DFT results

With DFT (PBEsol), we obtain for Pd2Ge (#139) an energy of formation of -0.5 eV/atom. Calculations on SnCo2Hf4Sb (#2) with DFT (PBEsol) yield an energy of formation of -0.5 eV/atom. Calculations on PtRh2V (#40) with HSE06 hybrid DFT (remark: doubtful: it includes the strain energy of another functional's geometry) yield an energy of formation of -0.5 eV/atom. Calculations on Li3ClI2 (#44) with BEEF-vdW (remark: doubtful: it includes the strain energy of another functional's geometry) yield an energy of formation of -1.6 eV/atom. With DFT-LDA, we obtain for Pb3Sn5S2Se2Te4 (#107) (remark: doubtful: it includes the strain energy of another functional's geometry) an energy of formation of -0.4 eV/atom. Calculations on SnPb6S7 (#148) with DFT-LDA yield an energy of formation of -0.6 eV/atom. Calculations on V3BC (#63) with HSE06 hybrid DFT (remark: doubtful: it includes the strain energy of another functional's geometry) yield an energy of formation of -0.8 eV/atom. Calculations on AuN2Se (#2) with HSE06+D3(BJ) yield an energy of formation of 0.0 eV/atom. With r2SCAN meta-GGA, we obtain for Zr2TiC2 (C2/m) an energy of formation of -0.9 eV/atom. Calculations on Ni2Au3CuSn6 (P-31m) with SevenNet-0 (machine-learned potential) yield an energy of formation of -0.2 eV/atom. With HSE06 hybrid DFT, we obtain for ordered Sr2Si0.25Ge0.75O4 (#1) an energy of formation of -2.8 eV/atom. Calculations on ScRhCuAl (F-43m) with SevenNet-0 (machine-learned potential) yield an energy of formation of -0.8 eV/atom. Calculations on NbZrSi (#62) with r2SCAN meta-GGA yield an energy of formation of -0.8 eV/atom. With PET-OMAD-S (machine-learned potential), we obtain for ordered SrSnSe0.5S1.5 (#8) an energy of formation of -1.3 eV/atom. With DFT (PBEsol), we obtain for Cu2AuSiS4 (#121) an energy of formation of -0.4 eV/atom. Calculations on YCu3P2 (P-3m1) with HSE06 hybrid DFT (remark: doubtful: it includes the strain energy of another functional's geometry) yield an energy of formation of -0.7 eV/atom. Calculations on Ta2CoNi5Al4 (I4/mmm) with MACE-MPA-0 (machine-learned potential) yield an energy of formation of -0.5 eV/atom. With MACE-MPA-0 (machine-learned potential), we obtain for ordered RbO2I0.25Cl0.75 (#44) an energy of formation of -0.9 eV/atom. With SCAN, we obtain for Cs3Cl2Br (#164) (remark: doubtful: it includes the strain energy of another functional's geometry) an energy of formation of -2.2 eV/atom. Calculations on RhSb3Se8 (#166) with rev-vdW-DF2 yield an energy of formation of -0.2 eV/atom. Calculations on Mo3CAs (#63) with PET-OMat-S (machine-learned potential) yield an energy of formation of -0.1 eV/atom. Calculations on YScMn2CSi2 (Cm) with PET-OMat-S (machine-learned potential) yield an energy of formation of -0.7 eV/atom. With r2SCAN meta-GGA, we obtain for Ba2Zn4Si3GeO14 (Pm) an energy of formation of -2.6 eV/atom. With PET-MAD-S 1.6 (machine-learned potential), we obtain for SnGa8 (#139) an energy of formation of 0.2 eV/atom. Calculations on AuPt7Cu (#44) with DFT (PBEsol) yield an energy of formation of 0.0 eV/atom. With MS-PBEl, we obtain for Ag2AuPt (#187) (remark: doubtful: it includes the strain energy of another functional's geometry) an energy of formation of 0.0 eV/atom. Calculations on Ni2V4P3 (#38) with HSE06 hybrid DFT (remark: doubtful: it includes the strain energy of another functional's geometry) yield an energy of formation of -0.9 eV/atom. With PBEsol+D3(BJ), we obtain for Cu6Ba3SiGe2 (#12) (remark: doubtful: it includes the strain energy of another functional's geometry) an energy of formation of -0.2 eV/atom. Calculations on Nb2PdAl3 (P63/mmc) with MACE-MPA-0 (machine-learned potential) yield an energy of formation of -0.6 eV/atom. With DFT-LDA, we obtain for TaZrHfSe6 (#146) (remark: doubtful: it includes the strain energy of another functional's geometry) an energy of formation of -1.1 eV/atom. Calculations on ordered Nb2MoSi0.5Ge1.5 (#38) with vdW-DF2 yield an energy of formation of -0.1 eV/atom. With vdW-DF, we obtain for PdPtFe3Mn (#25) (remark: doubtful: it includes the strain energy of another functional's geometry) an energy of formation of 0.0 eV/atom.